DFT results

[Ta(C₂H₄NO₂)(OH)₄]⁰(aq), octahedral, singlet, ligand bound by 1 O on N and 1 carbonyl O, protonated at amide N; ligand, in any protonation state: acetohydroxamate by B3LYP-D4/C-PCM with 12 explicit outer waters → mean bond length from Ta to the ligand's O on N 2.101 Å, mean bond length from Ta to the ligand's carbonyl O 2.199 Å, d_avg(Ta–OH) 1.950 Å, count of donated hydrogen bonds to outer-sphere water 4, total number of HBs accepted from the outer solvating waters 5